Simulation summary

Crystal	System	Theory	Remark	BE(F 1s) relative to E_vac of the surface prior to adsorption (single-line experimental calibration) [eV]
hydroxylated (001) surface of monoclinic HfO2 with 7.6 bridging OH groups per nm²	F atom (bonded to Mo; F-Mo 1.84 Å; one of 2 alike) of intact adsorbed MoF6, θ = 0.95 nm⁻²	PBEsol ΔSCF on r2SCAN+rVV10 geometries	its lab check passed, but had no case like this; at best metastable, as a reacted form is lower; less sure, as electrons probably drifted into a level that the hole pulls down	690.17